Simulation summary

With r2SCAN, we obtain for Gd1 Mg3 Tl2 Y2 Zn1 (Amm2, no. 38) a formation energy of -0.4 eV atom⁻¹.
With r2SCAN, we obtain for B2 In1 Nb4 S1 (P-6m2, no. 187) a formation energy of -0.8 eV atom⁻¹.